With r2SCAN+U, we obtain for Li₄CoSiO₆ (C2) a mean-field ordering temperature of 9.2 K and a paramagnetic Curie temperature θ_p of 9.1 K.

With r2SCAN, we obtain for strontium manganese sulfide (Sr₂MnS₃) (Pnma) a mean-field ordering temperature of 235 K, a paramagnetic Curie temperature θ_p of -284 K and a width of the magnon spectrum of 27 meV.